transition-state theory on r2SCAN+rVV10 gives MoCl5 adsorbed on a full inhibitor layer of 1,2,4-triazole (bound by triazole + NH2* → C2H2N3* + NH3; 3.4 per nm²) on amorphous Si3N4 surface with 4.3 NH2 nm⁻² and 4.3 NH nm⁻² (lateral cell area 1.16 nm², under 10 Pa of gas) (remark: not checked against measurements; one patch of a glass that a learned potential made; the slab has a lower form; with estimated vibrations) a log₁₀ of the equilibrium fractional surface coverage of the undissociated molecule at 400 °C, reactions excluded of -3.9.